Simulation summary

According to optB88-vdW//rev-vdW-DF2, the surface reaction RuCl2(CO)3_ads → RuCl2(CO)2_ads + CO_ads at the Al/Ru-terminated (110) surface of RuAl (remark: the same calculation in rev-vdW-DF2 missed its lab check; the barrier may be too low, as DFT didn't follow the whole path; it probably has a faster way to split) has an activation barrier from the adsorbed reactant of 0.28 eV and an energy of the transition state relative to the gas-phase reactant of -4.38 eV. At the r2SCAN+rVV10 level, the etch step (*Si)3CH + H(g) → (*Si)2CH2 + *Si• (H• breaking the C-Si back bond, from the C side) on 4H-SiC(000-1), with one H on each top C atom (0.98 nm² cell) (remark: on the hexagonally stacked one of this polytype's two terraces) shows a change in the cell's outward dipole (with the products adsorbed, from the surface before the step) of -0.03 e Å. At the LAK ΔSCF on r2SCAN geometries level, an O atom (neighbours Ga at 1.89 Å (which has 4 O), Zn at 1.92 Å (3 O), Zn at 2.15 Å (4 O), Zn at 2.25 Å (5 O)) in amorphous oxide of Ga and Zn in the atomic ratio 1:5 (defect-free quenched configuration #3) (remark: not checked against measurements; a learned potential made the glass) shows a core-level O 1s binding-energy shift (relative to its element's mean in the defect-free film) of 0.59 eV. At the r2SCAN+rVV10 on r2SCAN geometries level, an excess Ni atom in non-crystalline MgSiO3 (q = +1, mean over supercells) (remark: not checked against measurements; a learned potential made the glass) shows a barrier to migrate 10 Å from its lowest site of 1.93 eV.